Simulation summary

Crystal  Space group  System  Functional  Remark  Specific surface energy [J/m^2]
barium lanthanum palladium phosphide BaLaPd2P2  P-3m1  (11-20) face, film thickness 10.5 Å  r2SCAN  -  1.14
Ru2CuAl3 intermetallic  Pmma  (100) face, film thickness 10.4 Å  r2SCAN  -  2.14
potassium indium oxide KInO2  P63/mmc  (11-20) face, film thickness 8.3 Å  r2SCAN  -  0.98
Ba3Mg2Zn intermetallic  P4/mmm  (101) face, film thickness 11.7 Å  HSEsol  doubtful: it includes the strain energy of another functional's geometry  0.53
calcium iridium aluminum silicide Ca3IrAl3Si2  P-62m  (10-10) face, film thickness 11.8 Å  HSE06  doubtful: it includes the strain energy of another functional's geometry  1.07
RuPt5 intermetallic  P4/mmm  (110) face, film thickness 7.7 Å  PBEsol  -  2.41
CuSn4 intermetallic  P4/nbm  (101) face, film thickness 8.6 Å  HSE06  doubtful: it includes the strain energy of another functional's geometry  0.42
AgCu4 intermetallic  C2/m  (001) face, film thickness 12.4 Å  EAM (force field)  -  1.54
gold tin germanide Au3Sn2Ge2  C2/m  (001) face, film thickness 18.7 Å  PBEsol  -  0.92
calcium antimonide CaSb  P63/mmc  (10-10) face, film thickness 4.1 Å  HISS  doubtful: it includes the strain energy of another functional's geometry  0.57
Al4CO4 (110) surface  Cmc21  film thickness 9.6 Å  PBEsol  -  2.44
yttrium iridium gallium silicide YIr2GaSi  P4/nmm  (100) face, film thickness 10.2 Å  HSE12s  doubtful: it includes the strain energy of another functional's geometry  1.83
lead cadmium sulfide Pb5CdS6  P-3m1  (10-10) face, film thickness 3.6 Å  PBEsol  -  0.48
Te (311) surface  Pm-3m  film thickness 10.5 Å  HSE12s+SOC  doubtful: it includes the strain energy of another functional's geometry  0.13
MgRuGa intermetallic  I4mm  (110) face, film thickness 9.0 Å  MS1  doubtful: it includes the strain energy of another functional's geometry  1.63
CaScTiPt2 intermetallic  I-4m2  (100) face, film thickness 8.7 Å  PBEsol  -  1.41